DD-RSH-CAM predicts that interstitial Co in Si2ON2 (space group Cmc21) (remark: a lower state may be missing; less sure for a partly filled d or f shell; a charge may not be stable; the host's gap may be too wide; this method missed its lab check) has a (-/2-) charge transition level above the VBM of 7.54 eV and a (-/2-) charge transition level below the CBM of 0.57 eV. r²SCAN+rVV10 predicts that wurtzite Al0.75Sc0.25N with Be on 12.5% of the cation sites and compensating vacancies on 4.17% of the N sites (fully relaxed, single Al30Sc12Be6N46 SQS) has a CN_eff(Al) of 3.9, an average bond length lav of Al of 1.893 angstrom, a CN_eff(Be) of 3.2, an average bond length lav of Be of 1.736 angstrom, a CN_eff(Sc) of 3.9 and an average bond length lav of Sc of 2.076 angstrom.